Computed values

ordered MnI2.5Br0.5 [Pm] was studied in r2SCAN+U+rVV10, where its average volume per atom equals 35 A^3/atom.
Within DFT (r2SCAN), Pt9RhCr2 [P4/mmm] is found to have an average volume per atom of 15 A^3/atom.